Simulation summary

We ran harmonic transition-state theory on RPBE//rev-vdW-DF2 on Ir(acac)(CO)2* → Ir(acac)(CO)* + CO* on Ir(111) (B precoverage 23.0 nm⁻²) (1.61 nm² cell, acac: acetylacetonate) (remark: the layer has a lower arrangement that the search missed; the barrier may be far too high, as the path may not begin at the reactant's lowest pose; the surface itself rearranges; the search may have missed a lower arrangement of the layer; may be too fast, as any rise to the separated fragments isn't counted) and found that its log10 of the forward rate constant in s⁻¹ (200 °C) is 11.5, its log10 of the forward rate constant in s⁻¹ (300 °C) is 12.0, its log10 of the forward rate constant in s⁻¹ (400 °C) is 12.4 and its log10 of the reaction probability per collision from the gas (300 °C) is -3.6.

When the reaction Ni(tmeda)Cl* + Al(CH3)3Cl* → Ni(tmeda)(CH3)Cl* + Al(CH3)2Cl* on Al/Ni-terminated NiAl(110) (tmeda: tetramethylethylenediamine) is calculated with harmonic transition-state theory on RPBE//rev-vdW-DF2 (remark: a lower minimum lies just before the saddle; only an estimate, as no saddle converged; further bonds break past the saddle), the log10 of the forward rate constant in s⁻¹ (200 °C, per site at unit coverages) is -3.7, the log10 of the forward rate constant in s⁻¹ (300 °C, per site at unit coverages) is -0.9 and the log10 of the forward rate constant in s⁻¹ (400 °C, per site at unit coverages) is 1.1.

When the reaction Ru(Me-amd)2(CO)2* → Ru(CH3NC(CH3)NCH2)(Me-amd)(CO)2* + H* on Ru(10-15) precovered with 1.8 Me-amd per nm² (1.69 nm² cell, Me-amd: N,N'-dimethylacetamidinate) is calculated with harmonic transition-state theory on rev-vdW-DF2 (remark: this method missed its lab check on clean surfaces' barriers; may be too fast, as any rise to the separated fragments isn't counted), the log10 of the forward rate constant in s⁻¹ (200 °C) is 7.5, the log10 of the forward rate constant in s⁻¹ (300 °C) is 8.5, the log10 of the forward rate constant in s⁻¹ (400 °C) is 9.2 and the log10 of the reaction probability per collision from the gas (300 °C, if the layer doesn't block it) is 0.0.

When the reaction SiHOC(CH3)(CHC(CH3)(O))* → SiOC(CH3)(CHC(CH3)(O))* + H* on Rh(100) is calculated with harmonic transition-state theory on rev-vdW-DF2 (remark: this method missed its lab check on barriers; the path may rise further; only an estimate, as no saddle converged), the log10 of the forward rate constant in s⁻¹ (200 °C) is 7.3, the log10 of the forward rate constant in s⁻¹ (300 °C) is 8.4, the log10 of the forward rate constant in s⁻¹ (400 °C) is 9.2 and the log10 of the backward rate constant in s⁻¹ (300 °C, per site at unit coverages) is 4.6.

We ran harmonic transition-state theory on rev-vdW-DF2 on the loss of one H atom from adsorbed CH3OH to the Mo(321) surface, leaving CH2OH* and H*, at a (CH3)3CN precoverage of 3.0 per nm² (slab area 1.67 × 10⁻¹⁴ cm² per cell) (remark: this method missed its lab check on clean surfaces' barriers; the layer has a lower arrangement that the search missed; the layer rearranges into a higher form than its reference, and a lower one may exist; the search may have missed a lower arrangement of the layer) and found that its log10 of the forward rate constant in s⁻¹ (200 °C) is 5.3, its log10 of the forward rate constant in s⁻¹ (300 °C) is 6.6, its log10 of the forward rate constant in s⁻¹ (400 °C) is 7.5 and its log10 of the backward rate constant in s⁻¹ (300 °C, per site at unit coverages) is -1.3.

We ran harmonic transition-state theory on optB88-vdW//rev-vdW-DF2 on the reaction HfCp2* + H* → Hf(Cp)* + CpH* on Hf/N-terminated HfN(100) (remark: the same calculation in rev-vdW-DF2 missed its lab check on barriers; only an estimate, as no saddle converged) and found that its log10 of the forward rate constant in s⁻¹ (200 °C, per site at unit coverages) is -15.6, its log10 of the forward rate constant in s⁻¹ (300 °C, per site at unit coverages) is -10.5, its log10 of the forward rate constant in s⁻¹ (400 °C, per site at unit coverages) is -6.9 and its log10 of the backward rate constant in s⁻¹ (300 °C, per site at unit coverages) is -2.7.

We ran harmonic transition-state theory on optB88-vdW//rev-vdW-DF2 on surface Co(CO)4 splitting into Co(CO)3 and CO, all adsorbed, on Co/Si-terminated CoSi(100) precovered with 2.6 N(CH3)2 per nm² (slab area 1.17 × 10⁻¹⁴ cm² per cell) (remark: the same calculation in rev-vdW-DF2 missed its lab check on clean surfaces' barriers; an adsorbed state may be short-lived; it may split as it lands; the barrier may be too high, as the path starts above the reactants' lowest state; the saddle is mainly another motion than the bond's breaking; may be too fast, as any rise to the separated fragments isn't counted) and found that its log10 of the forward rate constant in s⁻¹ (200 °C) is 6.6, its log10 of the forward rate constant in s⁻¹ (300 °C) is 7.6 and its log10 of the forward rate constant in s⁻¹ (400 °C) is 8.3.

We ran harmonic transition-state theory on r2SCAN+rVV10//rev-vdW-DF2 on dissociation of adsorbed AlFI3 into AlFI2* and I* on Al-terminated ZrAl3(110) (D0₂₃ structure) (remark: the same calculation in rev-vdW-DF2 missed its lab check on barriers) and found that its log10 of the forward rate constant in s⁻¹ (200 °C) is 8.1, its log10 of the forward rate constant in s⁻¹ (300 °C) is 8.9, its log10 of the forward rate constant in s⁻¹ (400 °C) is 9.4 and its log10 of the backward rate constant in s⁻¹ (300 °C, per site at unit coverages) is -2.4.

When surface Ni(CO)4 splitting into Ni(CO)3 and CO, all adsorbed, on Ni/Si-terminated NiSi(111) precovered with 2.6 N(CH3)2 per nm² (slab area 1.16 × 10⁻¹⁴ cm² per cell) is calculated with harmonic transition-state theory on r2SCAN+rVV10//rev-vdW-DF2 (remark: the same calculation in rev-vdW-DF2 missed its lab check on clean surfaces' barriers; the layer rearranges into a higher form than its reference, and a lower one may exist; may be too fast, as any rise to the separated fragments isn't counted), the log10 of the forward rate constant in s⁻¹ (200 °C) is 9.1, the log10 of the forward rate constant in s⁻¹ (300 °C) is 9.2 and the log10 of the forward rate constant in s⁻¹ (400 °C) is 9.2.

When the SiCl3CH3* fragmentation step giving CH3* + SiCl3* on a CoSi2(110) slab with an Co/Si mixed termination is calculated with harmonic transition-state theory on optB88-vdW//rev-vdW-DF2 (remark: the same calculation in rev-vdW-DF2 missed its lab check on barriers; a lower path, on which other bonds change too, may exist), the log10 of the forward rate constant in s⁻¹ (200 °C) is -6.0, the log10 of the forward rate constant in s⁻¹ (300 °C) is -2.9, the log10 of the forward rate constant in s⁻¹ (400 °C) is -0.7, the log10 of the backward rate constant in s⁻¹ (300 °C, per site at unit coverages) is -5.8 and the log10 of the reaction probability per collision from the gas (300 °C) is -14.3.

When HCHO* dissociation to CH2* and O* on C54-phase TiSi2(131) with mixed Si/Ti termination (indexed with a < b < c) is calculated with harmonic transition-state theory on optB88-vdW//rev-vdW-DF2 (remark: the same calculation in rev-vdW-DF2 missed its lab check on barriers), the log10 of the forward rate constant in s⁻¹ (200 °C) is 5.0, the log10 of the forward rate constant in s⁻¹ (300 °C) is 6.4, the log10 of the forward rate constant in s⁻¹ (400 °C) is 7.4, the log10 of the backward rate constant in s⁻¹ (300 °C, per site at unit coverages) is -7.8 and the log10 of the reaction probability per collision from the gas (300 °C) is 0.0.